Crystal, Case, Method, Remark, Result
a-In–Ga–Zn–O with cation ratio In:Ga:Zn = 3:1:1, "O atom (bonded to 4 In; 3.13 Å from the defect) at an O vacancy (charge +2; the missing O was bonded to 2 In, 1 Ga and 1 Zn; nearest metals Zn at 2.3 Å, In at 2.5 Å, In at 2.7 Å, Ga at 2.9 Å and In at 3.1 Å)", HSE06 on r²SCAN geometries, such values missed their lab check; a learned potential made the glass, ¹⁷O quadrupole coupling constant (C_Q) 2.20 MHz
amorphous ternary oxide containing gallium and zinc in a mole ratio of 2 to 1, "O atom (bonded to 2 Ga and 1 Zn; 2.61 Å from the defect) at an O vacancy holding two H (charge +2; as one H on metal and a hydroxyl; the missing O was bonded to 2 Ga and 2 Zn; nearest metals Ga at 1.7 Å, Ga at 2.3 Å, Zn at 2.4 Å, Zn at 2.5 Å and Ga at 3.5 Å)", HSE06 on r²SCAN geometries, such values missed their lab check; a learned potential made the glass, ¹⁷O quadrupole coupling constant (C_Q) 6.05 MHz
a-In–Ga–Zn–O with cation ratio In:Ga:Zn = 10:1:1, "O atom (bonded to 4 In; 3.62 Å from the defect) at an O vacancy holding one H (charge +1; as H on metal; the missing O was bonded to 3 In and 1 Ga; nearest metals Ga at 1.9 Å, In at 2.3 Å, In at 2.5 Å, In at 2.8 Å and In at 3.5 Å)", HSE06 on r²SCAN geometries, such values missed their lab check; a learned potential made the glass, ¹⁷O quadrupole coupling constant (C_Q) 3.44 MHz
a-In–Ga–Zn–O with cation ratio In:Ga:Zn = 3:2:1, "O atom (bonded to 4 In; 3.27 Å from the defect) at interstitial H (charge +1; as a hydroxyl; nearest metals Ga at 2.4 Å, In at 2.5 Å, In at 2.8 Å, In at 2.9 Å and In at 3.0 Å)", r2SCAN meta-GGA, such values missed their lab check; a learned potential made the glass, ¹⁷O quadrupole coupling constant (C_Q) 2.84 MHz; asymmetry parameter η of the electric field gradient tensor 0.57
amorphous ternary oxide containing indium and gallium in a mole ratio of 1 to 1, "O atom (bonded to 1 In and 2 Ga; 2.31 Å from the defect) at an O vacancy (charge 0; the missing O was bonded to 2 In and 2 Ga; nearest metals Ga at 1.3 Å, In at 1.9 Å, In at 2.2 Å, Ga at 2.6 Å and Ga at 3.6 Å)", HSE06 on r²SCAN geometries, such values missed their lab check; a learned potential made the glass, ¹⁷O quadrupole coupling constant (C_Q) 5.62 MHz
amorphous ternary oxide containing indium and gallium in a mole ratio of 1 to 5, "O atom (bonded to 1 In and 1 Ga; 3.58 Å from the defect) at an O vacancy with one H 2.9 Å away (charge -1; as H on metal; the missing O was bonded to 4 Ga; the metals nearest to the vacant site are Ga at 1.4 Å, Ga at 1.5 Å, Ga at 2.4 Å, Ga at 3.5 Å and Ga at 3.8 Å)", LAK on r²SCAN geometries, "such values missed their lab check; a learned potential made the glass; metals trap two of the electrons, and in HSE06 such forms are almost never as stable as charge +1", ¹⁷O quadrupole coupling constant (C_Q) 4.67 MHz
low-density a-InGaZnO₄ (ρ = 5.53 g/cm³), "O atom (bonded to 1 In, 1 Ga and 2 Zn; 3.44 Å from the defect) at an O vacancy holding one H (charge -1; as H on metal; the missing O was bonded to 1 Ga and 2 Zn; nearest metals Zn at 1.2 Å, Zn at 1.8 Å, Ga at 1.9 Å, Zn at 3.3 Å and Ga at 3.8 Å)", HSE06 on r²SCAN geometries, "such values missed their lab check; a learned potential made the glass; it may ionize in a larger cell; metals trap two of the electrons, and in HSE06 such forms are almost never as stable as charge +1", ¹⁷O quadrupole coupling constant (C_Q) 2.21 MHz
amorphous ternary oxide containing indium and gallium in a mole ratio of 2 to 1, "O atom (neighbours In at 2.10 Å (which has 5 O), In at 2.12 Å (6 O), In at 2.13 Å (5 O), In at 2.56 Å (6 O); 2.59 Å from the defect) at interstitial H (charge -1; as H on metal; nearest metals Ga at 1.5 Å, In at 2.5 Å, Ga at 2.6 Å, Ga at 3.1 Å and In at 3.4 Å)", HSE06 on r²SCAN geometries, such values missed their lab check; a learned potential made the glass; usually not the lowest form at this charge; includes a lasting rearrangement of the glass, ¹⁷O quadrupole coupling constant (C_Q) 3.79 MHz; asymmetry parameter η of the electric field gradient tensor 0.12
amorphous ternary oxide containing gallium and zinc in a mole ratio of 5 to 1, "O atom (of a hydroxyl; neighbours Ga at 2.03 Å (which has 5 O), Zn at 2.09 Å (5 O), Ga at 2.10 Å (4 O); H at 1.009 Å; 1.01 Å from the defect) at interstitial H (charge -1; as a hydroxyl; nearest metals Ga at 2.3 Å, Ga at 2.4 Å, Ga at 2.4 Å, Zn at 2.7 Å and Ga at 3.1 Å)", LAK on r²SCAN geometries, such values missed their lab check; a learned potential made the glass; metals trap two of the electrons; includes a lasting rearrangement of the glass, ¹⁷O quadrupole coupling constant (C_Q) 5.29 MHz; asymmetry parameter η of the electric field gradient tensor 0.57
amorphous ternary oxide containing gallium and zinc in a mole ratio of 1 to 1, "O atom (bonded to 1 Ga and 3 Zn at 1.88 to 2.27 Å), undefected host, quenched structure no. 5", HSE06 on r²SCAN geometries, such values missed their lab check; a learned potential made the glass, ¹⁷O quadrupole coupling constant (C_Q) -3.86 MHz
amorphous ternary oxide containing gallium and zinc in a mole ratio of 1 to 5, "O atom (bonded to 1 Ga and 3 Zn; to 1 Ga and 2 Zn without the defect; 3.87 Å from the defect) at an O vacancy holding one H (charge +1; as H on metal; the missing O was bonded to 1 Ga and 3 Zn; nearest metals Ga at 1.8 Å, Zn at 2.1 Å, Zn at 2.6 Å, Zn at 2.8 Å and Ga at 3.2 Å)", r2SCAN meta-GGA, such values missed their lab check; a learned potential made the glass, ¹⁷O quadrupole coupling constant (C_Q) 4.40 MHz; asymmetry parameter η of the electric field gradient tensor 0.34
a-In–Ga–Zn–O with cation ratio In:Ga:Zn = 1:3:6, "O atom (bonded to 1 In, 1 Ga and 1 Zn at 1.82 to 2.06 Å) (the 3rd highest in coupling of 3 such), undefected host, quenched structure no. 7", r2SCAN meta-GGA, such values missed their lab check; a learned potential made the glass, ¹⁷O quadrupole coupling constant (C_Q) 4.95 MHz; asymmetry parameter η of the electric field gradient tensor 0.59
amorphous In-Ga-Zn oxide (In:Ga:Zn = 1:2:1), "O atom (neighbours Ga at 1.80 Å (which has 4 O), Zn at 1.96 Å (4 O), In at 2.13 Å (5 O); 3.04 Å from the defect) at interstitial H (charge -1; as H on metal; nearest metals In at 1.7 Å, Ga at 2.5 Å, Ga at 3.1 Å, Ga at 3.1 Å and In at 3.2 Å)", r2SCAN meta-GGA, such values missed their lab check; a learned potential made the glass; usually not the lowest form at this charge, ¹⁷O quadrupole coupling constant (C_Q) -4.00 MHz; asymmetry parameter η of the electric field gradient tensor 0.73
amorphous In-Zn oxide (In:Zn = 2:1), "O atom (bonded to 2 In and 2 Zn; 2.81 Å from the defect) at interstitial H (charge -1; as H on metal; nearest metals In at 1.8 Å, In at 1.8 Å, In at 3.2 Å, In at 3.5 Å and In at 3.6 Å)", r2SCAN meta-GGA, such values missed their lab check; a learned potential made the glass; usually not the lowest form at this charge; includes a lasting rearrangement of the glass, ¹⁷O quadrupole coupling constant (C_Q) 3.77 MHz; asymmetry parameter η of the electric field gradient tensor 0.70
amorphous ternary oxide containing indium and gallium in a mole ratio of 3 to 1, "O atom (bonded to 3 In and 1 Ga; 3.93 Å from the defect) at an O vacancy holding two H (charge 0; as two H on metals; the missing O was bonded to 3 In and 1 Ga; nearest metals In at 2.1 Å, Ga at 2.2 Å, In at 2.3 Å, In at 2.4 Å and In at 3.3 Å)", r2SCAN meta-GGA, such values missed their lab check; a learned potential made the glass, ¹⁷O quadrupole coupling constant (C_Q) -3.43 MHz; asymmetry parameter η of the electric field gradient tensor 0.41
amorphous In-Ga-Zn oxide (In:Ga:Zn = 2:1:3), "O atom (bonded to 3 In and 1 Zn at 2.04 to 2.32 Å), defect-free, quenched sample 7", r2SCAN meta-GGA, such values missed their lab check; a learned potential made the glass, ¹⁷O quadrupole coupling constant (C_Q) 3.63 MHz; asymmetry parameter η of the electric field gradient tensor 0.62
amorphous In-Ga-Zn oxide (In:Ga:Zn = 1:1:4), "O atom (bonded to 1 Ga and 2 Zn; 3.07 Å from the defect) at interstitial H (charge +1; as a hydroxyl; nearest metals Zn at 2.4 Å, Zn at 2.4 Å, Zn at 2.4 Å, Zn at 2.6 Å and In at 2.7 Å)", HSE06 on r²SCAN geometries, such values missed their lab check; a learned potential made the glass; includes a lasting rearrangement of the glass, ¹⁷O quadrupole coupling constant (C_Q) 5.10 MHz
amorphous ternary oxide containing indium and zinc in a mole ratio of 5 to 1, "O atom (bonded to 3 In; 2.65 Å from the defect) at an O vacancy with one H 2.3 Å away (charge -1; as H on metal; the missing O was bonded to 1 In and 2 Zn; the metals nearest to the vacant site are Zn at 1.5 Å, Zn at 1.6 Å, In at 1.8 Å, In at 3.0 Å and In at 3.7 Å)", r2SCAN meta-GGA, "such values missed their lab check; a learned potential made the glass; it may ionize in a larger cell; metals trap two of the electrons, and in HSE06 such forms are almost never as stable as charge +1", ¹⁷O quadrupole coupling constant (C_Q) 3.12 MHz; asymmetry parameter η of the electric field gradient tensor 0.75
amorphous ternary oxide containing indium and zinc in a mole ratio of 1 to 5, "O atom (bonded to 1 In and 3 Zn; 2.69 Å from the defect) at an O vacancy holding one H (charge -1; as H on metal; the missing O was bonded to 2 In and 1 Zn; nearest metals In at 1.7 Å, Zn at 1.8 Å, In at 2.6 Å, Zn at 2.8 Å and In at 3.0 Å)", LAK on r²SCAN geometries, "such values missed their lab check; a learned potential made the glass; it may ionize in a larger cell; metals trap two of the electrons, and in HSE06 such forms are almost never as stable as charge +1", ¹⁷O quadrupole coupling constant (C_Q) -2.74 MHz
amorphous In-Zn oxide (In:Zn = 1:2), "O atom (bonded to 2 In and 2 Zn; 3.14 Å from the defect) at an O vacancy holding one H (charge -1; as H on metal; the missing O was bonded to 1 In and 3 Zn; nearest metals Zn at 1.9 Å, Zn at 2.1 Å, In at 2.3 Å, Zn at 2.4 Å and Zn at 2.8 Å)", r2SCAN meta-GGA, "such values missed their lab check; a learned potential made the glass; it may ionize in a larger cell; metals trap two of the electrons, and in HSE06 such forms are almost never as stable as charge +1", ¹⁷O quadrupole coupling constant (C_Q) 2.42 MHz; asymmetry parameter η of the electric field gradient tensor 0.20
amorphous ternary oxide containing indium and zinc in a mole ratio of 1 to 3, "O atom (bonded to 1 In and 3 Zn; to 4 Zn without the defect; 2.43 Å from the defect) at an O vacancy (charge +2; the missing O was bonded to 2 In and 1 Zn; nearest metals In at 2.4 Å, In at 2.4 Å, Zn at 2.7 Å, Zn at 3.0 Å and Zn at 3.4 Å)", r2SCAN meta-GGA, such values missed their lab check; a learned potential made the glass, ¹⁷O quadrupole coupling constant (C_Q) -2.36 MHz; asymmetry parameter η of the electric field gradient tensor 0.41
amorphous Ga₂O₃ (a-Ga₂O₃), "O atom (bonded to 3 Ga at 1.90 to 1.92 Å), undefected host, quenched structure no. 5", HSE06 on r²SCAN geometries, such values missed their lab check; a learned potential made the glass, ¹⁷O quadrupole coupling constant (C_Q) 5.29 MHz
amorphous In-Ga oxide (In:Ga = 1:2), "O atom (bonded to 1 In and 2 Ga; 3.44 Å from the defect) at an O vacancy (charge 0; the missing O was bonded to 1 In and 2 Ga; nearest metals Ga at 1.2 Å, In at 2.2 Å, Ga at 2.6 Å, Ga at 2.8 Å and Ga at 3.5 Å)", HSE06 on r²SCAN geometries, such values missed their lab check; a learned potential made the glass, ¹⁷O quadrupole coupling constant (C_Q) 5.25 MHz
a-In–Ga–Zn–O with cation ratio In:Ga:Zn = 1:4:1, "O atom (bonded to 2 Ga and 1 Zn at 1.81 to 1.98 Å), undefected host, quenched structure no. 3", r2SCAN meta-GGA, such values missed their lab check; a learned potential made the glass, ¹⁷O quadrupole coupling constant (C_Q) 5.27 MHz; asymmetry parameter η of the electric field gradient tensor 0.41